Calculated properties

Within DFT (PBEsol), tetragonal (P42/nmc) HfO2 with Sc on 12.5% of the cation sites and compensating vacancies on 3.12% of the O sites (clamped to the polar phase's (111) plane at 0% biaxial strain, in its own lowest orientation, one quasi-random Hf28Sc4O62 cell) (remark: the same calculation in r2SCAN+rVV10 missed its lab check; the tetragonal cell is distorted, and is tetragonal only on average) is found to have a ⟨ε^S⟩, static relative permittivity of 31.9, a static permittivity normal to the film at fixed strain, with its fourfold axis at about 55° to the film's normal of 28.0, a smallest principal component of the clamped static dielectric tensor of 21.0, an intermediate principal clamped static permittivity ε^S of 32.2 and a highest principal component of the static clamped-strain permittivity of 42.6.
the P21/c monoclinic phase of ZrO2 with Lu dopants at 12.5% of cation sites and charge-neutralizing O vacancies at 3.12% of sites (relaxed lattice parameters and positions (zero stress), one Zr28Lu4O62 SQS, no configurational averaging) was studied in DFT (LDA), where its ⟨ε^S⟩, static relative permittivity equals 18.4, its smallest principal component of the clamped static dielectric tensor equals 15.7, its intermediate principal clamped static permittivity ε^S equals 19.4 and its highest principal component of the static clamped-strain permittivity equals 20.2.
polar orthorhombic (Pca21) Hf0.5Zr0.5O2 with In on 12.5% of the cation sites and Nb on 12.5% of the cation sites (stress-free, one quasi-random Hf12Zr12In4Nb4O64 cell) was studied in DFT (r2SCAN), where its ⟨ε^S⟩, static relative permittivity equals 25.6, its static dielectric constant for E ∥ a (long axis), clamped cell equals 21.6, its static dielectric constant along b at fixed strain equals 27.8 and its εc at fixed strain (static, polar axis) equals 27.3.
vacancy-compensated N-doped tetragonal ZrO2 (P42/nmc), with N on 6.25% of anion sites and vacancies on 3.12% of O sites (Zr32O58N4 supercell, zero stress) was studied in DFT (LDA) (remark: the same calculation in r2SCAN+rVV10 missed its lab check), where its ⟨ε^S⟩, static relative permittivity equals 37.5, its smallest principal component of the clamped static dielectric tensor equals 23.5, its intermediate principal clamped static permittivity ε^S equals 41.2 and its highest principal component of the static clamped-strain permittivity equals 47.7.
Within DFT (r2SCAN), ZrO2 in the tetragonal P42/nmc structure with Gd replacing 12.5% of the cations, charge-balanced by vacancies on 3.12% of the O sites (εxx = εyy = 0% referred to the polar phase's (111) plane, this phase's own lowest-energy orientation, one SQS realization, Zr28Gd4O62) (remark: the same calculation in r2SCAN+rVV10 missed its lab check; the tetragonal cell is distorted, and is tetragonal only on average) is found to have a ⟨ε^S⟩, static relative permittivity of 34.0, a static permittivity normal to the film at fixed strain, with its fourfold axis at about 55° to the film's normal of 30.5, a smallest principal component of the clamped static dielectric tensor of 30.0, an intermediate principal clamped static permittivity ε^S of 33.6 and a highest principal component of the static clamped-strain permittivity of 38.4.
tetragonal P42/nmc Hf0.5Zr0.5O2 with Ge substituting 6.25% of the cations (εxx = εyy = +2% referred to the polar phase's (001) plane, this phase's own lowest-energy orientation, one SQS realization, Hf15Zr15Ge2O64) was studied in r2SCAN+rVV10 (remark: this method missed its lab check; the tetragonal cell is distorted, and is tetragonal only on average), where its ⟨ε^S⟩, static relative permittivity equals 22.8, its static εzz at fixed strain, z along the film normal and the fourfold axis normal to z equals 26.1, its smallest principal component of the clamped static dielectric tensor equals 17.6, its intermediate principal clamped static permittivity ε^S equals 24.7 and its highest principal component of the static clamped-strain permittivity equals 26.1.
Within r2SCAN+rVV10, the P21/c monoclinic phase of ZrO2 with Ba dopants at 6.25% of cation sites and charge-neutralizing O vacancies at 3.12% of sites (εxx = εyy = -2% referred to the polar phase's (111) plane, this phase's own lowest-energy orientation, one SQS realization, Zr30Ba2O62) (remark: not checked against measurements) is found to have a ⟨ε^S⟩, static relative permittivity of 21.5, a static relative permittivity perpendicular to the film, strain fixed, long axis ~55° and twofold axis ~55° from the normal, normal in its acute angle of 21.4, a ⟨ε∞⟩ of 4.89, a smallest principal component of the clamped static dielectric tensor of 17.3, an intermediate principal clamped static permittivity ε^S of 22.2 and a highest principal component of the static clamped-strain permittivity of 25.0.
tetragonal (P42/nmc) Hf0.5Zr0.5O2 with La on 3.12% of the cation sites and F on 1.56% of the anion sites (stress-free, one quasi-random Zr16Hf15LaO63F cell) was studied in r2SCAN+rVV10 (remark: this method missed its lab check; functionals disagree widely), where its ⟨ε^S⟩, static relative permittivity equals 62.2, its smallest principal component of the clamped static dielectric tensor equals 18.6, its intermediate principal clamped static permittivity ε^S equals 79.9 and its highest principal component of the static clamped-strain permittivity equals 88.1.
Within DFT (LDA), Gd,Sc-codoped t-HfO2 (P42/nmc) with 3.12% Gd and 3.12% Sc on the cation sublattice and 1.56% of O sites vacant for charge compensation (relaxed lattice parameters and positions (zero stress), one Hf30GdScO63 SQS, no configurational averaging) (remark: the same calculation in r2SCAN+rVV10 missed its lab check; the tetragonal cell is distorted, and is tetragonal only on average) is found to have a ⟨ε^S⟩, static relative permittivity of 36.2, a smallest principal component of the clamped static dielectric tensor of 20.7, an intermediate principal clamped static permittivity ε^S of 39.4 and a highest principal component of the static clamped-strain permittivity of 48.6.
monoclinic (P21/c) HfO2 with Cr on 6.25% of the cation sites and compensating vacancies on 1.56% of the O sites (stress-free, one quasi-random Hf30Cr2O63 cell) was studied in DFT (LDA), where its ⟨ε^S⟩, static relative permittivity equals 17.4, its smallest principal component of the clamped static dielectric tensor equals 14.6, its intermediate principal clamped static permittivity ε^S equals 17.9 and its highest principal component of the static clamped-strain permittivity equals 19.7.
Hf0.5Zr0.5O2 in the tetragonal P42/nmc structure with Be replacing 3.12% of the cations, charge-balanced by vacancies on 1.56% of the O sites (εxx = εyy = 0% referred to the polar phase's (001) plane, this phase's own lowest-energy orientation, one SQS realization, Zr16Hf15BeO63) was studied in DFT (PBEsol) (remark: the same calculation in r2SCAN+rVV10 missed its lab check; the tetragonal cell is distorted, and is tetragonal only on average), where its ⟨ε^S⟩, static relative permittivity equals 34.6, its static εzz at fixed strain, z along the film normal and the fourfold axis normal to z equals 39.7, its smallest principal component of the clamped static dielectric tensor equals 20.5, its intermediate principal clamped static permittivity ε^S equals 39.2 and its highest principal component of the static clamped-strain permittivity equals 44.1.
the P21/c monoclinic phase of HfO2 with Sc dopants at 6.25% of cation sites and charge-neutralizing O vacancies at 1.56% of sites (εxx = εyy = -2% referred to the polar phase's (001) plane, this phase's own lowest-energy orientation, one SQS realization, Hf30Sc2O63) was studied in DFT (PBEsol) (remark: not checked against measurements), where its ⟨ε^S⟩, static relative permittivity equals 17.2, its static permittivity normal to the film at fixed strain, with its long axis along the film's normal and its twofold axis in the film's plane equals 15.0, its ⟨ε∞⟩ equals 4.96, its smallest principal component of the clamped static dielectric tensor equals 14.6, its intermediate principal clamped static permittivity ε^S equals 18.0 and its highest principal component of the static clamped-strain permittivity equals 18.9.
Within DFT (PBEsol), a TiO2/GeO2 superlattice (rutile phase, (100) stacking) (alternating 5 and 1 cation planes, relaxed to zero stress, space group P2/m, ideal rutile axes, single-domain response at constant strain and 0 K) (remark: the same calculation in r2SCAN+rVV10 missed its lab check; undoped rutile TiO2 comes out much too soft) is found to have a directionally averaged static relative permittivity εr of 255, an out-of-plane static dielectric constant of 78.3, a static relative permittivity along the a axis of 78.3, a static relative permittivity along the b axis of 112 and a static dielectric tensor component εcc of 570.
Within DFT (PBEsol), the P21/c monoclinic phase of HfO2 with Be dopants at 3.12% of cation sites and charge-neutralizing O vacancies at 1.56% of sites (εxx = εyy = +2% referred to the polar phase's (111) plane, this phase's own lowest-energy orientation, one SQS realization, Hf31BeO63) (remark: not checked against measurements) is found to have a ⟨ε^S⟩, static relative permittivity of 19.3, a static κ normal to the film at fixed strain, with the long axis about 55° and the 2-fold axis about 55° off the film normal and the normal in the obtuse angle of 19.5, a ⟨ε∞⟩ of 5.03, a smallest principal component of the clamped static dielectric tensor of 16.9, an intermediate principal clamped static permittivity ε^S of 20.0 and a highest principal component of the static clamped-strain permittivity of 21.0.
monoclinic (P21/c) Hf0.5Zr0.5O2 with Si on 3.12% of the cation sites (stress-free, one quasi-random Zr16Hf15SiO64 cell) was studied in r2SCAN+rVV10, where its ⟨ε^S⟩, static relative permittivity equals 18.2, its smallest principal component of the clamped static dielectric tensor equals 15.2, its intermediate principal clamped static permittivity ε^S equals 18.7 and its highest principal component of the static clamped-strain permittivity equals 20.7.
Within DFT (PBEsol), perovskite-type CaTiO3 ((110) film clamped to the lattice of SrRuO3, space group Pna21, pseudocubic axes a ≤ b, single domain at 0 K and fixed strain) (remark: the same calculation in r2SCAN+rVV10 missed its lab check; the cell is polar, so this may be a frozen ferroelectric's response; r2SCAN+rVV10 overestimates undoped CaTiO3's permittivity) is found to have a directionally averaged static relative permittivity εr of 148, an out-of-plane static κ of 186, a static relative permittivity along the a axis of 195, a static relative permittivity along the b axis of 195 and a static dielectric tensor component εcc of 55.9.
Within DFT (r2SCAN), tetragonal (P42/nmc) ZrO2 with Ba on 3.12% of the cation sites and compensating vacancies on 1.56% of the O sites (clamped to the polar phase's (111) plane at -2% biaxial strain, in its own lowest orientation, one quasi-random Zr31BaO63 cell) (remark: the same calculation in r2SCAN+rVV10 missed its lab check; the tetragonal cell is distorted, and is tetragonal only on average) is found to have a ⟨ε^S⟩, static relative permittivity of 37.5, a static permittivity normal to the film at fixed strain, with its fourfold axis at about 55° to the film's normal of 40.2, a smallest principal component of the clamped static dielectric tensor of 18.7, an intermediate principal clamped static permittivity ε^S of 40.8 and a highest principal component of the static clamped-strain permittivity of 52.9.
ZrO2 in the tetragonal P42/nmc structure with Al replacing 6.25% of the cations, charge-balanced by vacancies on 1.56% of the O sites (εxx = εyy = -2% referred to the polar phase's (001) plane, this phase's own lowest-energy orientation, one SQS realization, Zr30Al2O63) was studied in r2SCAN+rVV10 (remark: this method missed its lab check), where its ⟨ε^S⟩, static relative permittivity equals 33.9, its static εzz at fixed strain, z along the film normal and the fourfold axis normal to z equals 43.3, its smallest principal component of the clamped static dielectric tensor equals 19.4, its intermediate principal clamped static permittivity ε^S equals 38.8 and its highest principal component of the static clamped-strain permittivity equals 43.7.
Within DFT (PBEsol), tetragonal (P42/nmc) ZrO2 with Y on 12.5% of the cation sites and W on 6.25% of the cation sites (stress-free, one quasi-random Zr26Y4W2O64 cell) (remark: the same calculation in r2SCAN+rVV10 missed its lab check; the tetragonal cell is distorted, and is tetragonal only on average) is found to have a ⟨ε^S⟩, static relative permittivity of 36.9, a smallest principal component of the clamped static dielectric tensor of 25.5, an intermediate principal clamped static permittivity ε^S of 41.3 and a highest principal component of the static clamped-strain permittivity of 44.1.
HfO2 in the tetragonal P42/nmc structure with Ni replacing 6.25% of the cations, charge-balanced by vacancies on 3.12% of the O sites (relaxed lattice parameters and positions (zero stress), one Hf30Ni2O62 SQS, no configurational averaging) was studied in DFT (PBEsol) (remark: the same calculation in r2SCAN+rVV10 missed its lab check; the tetragonal cell is distorted, and is tetragonal only on average; functionals disagree widely), where its ⟨ε^S⟩, static relative permittivity equals 35.4, its smallest principal component of the clamped static dielectric tensor equals 20.1, its intermediate principal clamped static permittivity ε^S equals 32.3 and its highest principal component of the static clamped-strain permittivity equals 53.9.
silicon-doped Pca2_1 HfO2 (6.25% of cation sites) with the dopants filling neighbouring cation planes perpendicular to the polar c axis successively (Hf30Si2O64 supercell, zero stress) was studied in hybrid DFT (HSE06), where its ⟨ε^S⟩, static relative permittivity equals 22.2, its static dielectric constant for E ∥ a (long axis), clamped cell equals 18.0, its static dielectric constant along b at fixed strain equals 23.3 and its εc at fixed strain (static, polar axis) equals 25.3.
monoclinic (P21/c) ZrO2 with Ce on 6.25% of the cation sites (stress-free, one quasi-random Zr30Ce2O64 cell) was studied in DFT (PBEsol), where its ⟨ε^S⟩, static relative permittivity equals 21.5, its smallest principal component of the clamped static dielectric tensor equals 17.9, its intermediate principal clamped static permittivity ε^S equals 22.2 and its highest principal component of the static clamped-strain permittivity equals 24.3.
polar orthorhombic (Pca21) HfO2 with Be on 9.38% of the cation sites and compensating vacancies on 4.69% of the O sites (relaxed lattice parameters and positions (zero stress), one Hf29Be3O61 SQS, no configurational averaging) was studied in DFT (LDA) (remark: the polar phase is strongly distorted; a more distorted form of the stress-free polar phase is lower), where its ⟨ε^S⟩, static relative permittivity equals 22.2, its static dielectric constant for E ∥ a (long axis), clamped cell equals 19.2, its static dielectric constant along b at fixed strain equals 22.3 and its εc at fixed strain (static, polar axis) equals 25.0.
polar orthorhombic (Pca21) ZrO2 with La on 6.25% of the cation sites and compensating vacancies on 1.56% of the O sites ((111) film, +1% epitaxial strain, one Zr30La2O63 SQS supercell) was studied in DFT (r2SCAN) (remark: not checked against measurements), where its ⟨ε^S⟩, static relative permittivity equals 28.9, its εzz^S (static, z along the film normal) equals 28.2, its ⟨ε∞⟩ equals 4.98, its static dielectric constant for E ∥ a (long axis), clamped cell equals 23.5, its static dielectric constant along b at fixed strain equals 30.2 and its εc at fixed strain (static, polar axis) equals 32.8.
tetragonal (P42/nmc) Hf0.5Zr0.5O2 with uncompensated vacancies on 6.25% of the O sites (stress-free, one quasi-random Hf16Zr16O60 cell) was studied in DFT (PBEsol) (remark: the same calculation in r2SCAN+rVV10 missed its lab check), where its ⟨ε^S⟩, static relative permittivity equals 68.2, its smallest principal component of the clamped static dielectric tensor equals 20.2, its intermediate principal clamped static permittivity ε^S equals 77.4 and its highest principal component of the static clamped-strain permittivity equals 107.2.
Within hybrid DFT (HSE06), monoclinic (P21/c) ZrO2 with In on 12.5% of the cation sites and Ta on 12.5% of the cation sites (stress-free, one quasi-random Zr24In4Ta4O64 cell) is found to have a ⟨ε^S⟩, static relative permittivity of 19.9, a smallest principal component of the clamped static dielectric tensor of 16.3, an intermediate principal clamped static permittivity ε^S of 20.8 and a highest principal component of the static clamped-strain permittivity of 22.6.
Hf0.5Zr0.5O2 in the tetragonal P42/nmc structure with B replacing 12.5% of the cations, charge-balanced by vacancies on 3.12% of the O sites (relaxed lattice parameters and positions (zero stress), one Hf14Zr14B4O62 SQS, no configurational averaging) was studied in r2SCAN+rVV10 (remark: this method missed its lab check; the tetragonal cell is distorted, and is tetragonal only on average; the cell is held, and may deform if free), where its ⟨ε^S⟩, static relative permittivity equals 27.8, its smallest principal component of the clamped static dielectric tensor equals 19.1, its intermediate principal clamped static permittivity ε^S equals 28.6 and its highest principal component of the static clamped-strain permittivity equals 35.7.
polar orthorhombic (Pca21) HfO2 with Sc on 18.8% of the cation sites and compensating vacancies on 4.69% of the O sites (relaxed lattice parameters and positions (zero stress), one Hf26Sc6O61 SQS, no configurational averaging) was studied in hybrid DFT (HSE06) (remark: the polar phase is strongly distorted; a more distorted form of the stress-free polar phase is lower), where its ⟨ε^S⟩, static relative permittivity equals 25.0, its static dielectric constant for E ∥ a (long axis), clamped cell equals 19.6, its static dielectric constant along b at fixed strain equals 23.1 and its εc at fixed strain (static, polar axis) equals 32.1.
Within DFT (LDA), monoclinic (P21/c) HfO2 with Al on 12.5% of the cation sites, Ce on 6.25% of the cation sites and compensating vacancies on 3.12% of the O sites (stress-free, one quasi-random Hf26Al4Ce2O62 cell) is found to have a ⟨ε^S⟩, static relative permittivity of 18.6, a smallest principal component of the clamped static dielectric tensor of 15.9, an intermediate principal clamped static permittivity ε^S of 18.6 and a highest principal component of the static clamped-strain permittivity of 21.4.
Al,Sc-codoped polar orthorhombic (Pca2_1) ZrO2 with Al on 3.12% and Sc on 3.12% of the cation sites and compensating vacancies on 1.56% of the O sites (relaxed lattice parameters and positions (zero stress), one Zr30AlScO63 SQS, no configurational averaging) was studied in hybrid DFT (HSE06), where its ⟨ε^S⟩, static relative permittivity equals 25.3, its static dielectric constant for E ∥ a (long axis), clamped cell equals 21.2, its static dielectric constant along b at fixed strain equals 26.1 and its εc at fixed strain (static, polar axis) equals 28.5.
Within DFT (PBEsol), monoclinic (P21/c) ZrO2 with Y on 6.25% and Ti on 3.12% of cation sites and compensating vacancies on 1.56% of O sites (relaxed lattice parameters and positions (zero stress), one Zr29Y2TiO63 SQS, no configurational averaging) is found to have a ⟨ε^S⟩, static relative permittivity of 20.6, a smallest principal component of the clamped static dielectric tensor of 17.6, an intermediate principal clamped static permittivity ε^S of 21.1 and a highest principal component of the static clamped-strain permittivity of 23.0.
Within r2SCAN+rVV10 with PBEsol's Born charges and ε∞, rutile TiO2 with 2 Sc for Ti and 1 O vacancy in 16 formula units (lowest arrangement found, stress-free, space group P1, the ideal rutile cell's axes a ≤ b, single domain at 0 K and fixed strain) (remark: this method missed its lab check; the rutile cell can't hold a distortion that may lower it; a very soft mode makes the permittivity uncertain along one axis; the cell is polar, so this may be a frozen ferroelectric's response; undoped rutile TiO2 comes out much too soft) is found to have a directionally averaged static relative permittivity εr of 151, a static relative permittivity along the a axis of 67.7, a static relative permittivity along the b axis of 68.9 and a static dielectric tensor component εcc of 317.